DFT results

U2Co2Sn in P4/mbm, no. 127; r²SCAN+SOC (remark: doubtful); magnetization M 0.46 Bohr magnetons per atom
TaFeB in P-62m, (10-10) surface, 10.2 Å film; HSE06 hybrid DFT; computed bandgap energy 0.00 eV
Hf3Cu6Ga5 in C2/m, no. 12, neutral Hf vacancy defect (12-fold site), 28-atom cell, chemical potentials of the pure elements; HSE06 hybrid DFT (remark: doubtful: it includes the strain energy of another functional's geometry); formation energy 3.01 eV
Sc5Ag4In in P4/mmm; r2SCAN meta-GGA; computed bandgap energy 0.00 eV
NiVO4 (0 0 1) in C2/m, no. 12, 12.0 Å thick film; SevenNet-0 (machine-learned potential); surface energy 0.35 J/m2
ordered ZnSe0.5Te0.5 in Cm, no. 8; DFT (PBEsol); formation energy per atom -0.52 eV/atom
Mg3Sc4Rh in P4/mmm, (110) surface, 6.9 Å film; DFT (PBEsol); computed bandgap energy 0.00 eV
Cd2HgS2Te (1 0 0) in I-4m2, no. 119, 10.8 Å thick film; vdW-DF3-opt1 (remark: doubtful: it includes the strain energy of another functional's geometry); surface energy 0.37 J/m2